Computed values

r²SCAN + T-matrix and Boltzmann transport gives vanadium replacing C in 4H-CSi (polytype 4H, site C(k), defect charge +3, V relaxed off-site (akin to interstitial + adjacent vacancy), defect density 1e20 cm^-3, scattering by free carriers excluded, direction-averaged) (remark: this method missed its lab check on dopants that give free carriers; the defect's scattering is probably a little low) a lattice thermal conductivity κ_L at 300 K including only the force-constant perturbation of the defect of 161 W/mK.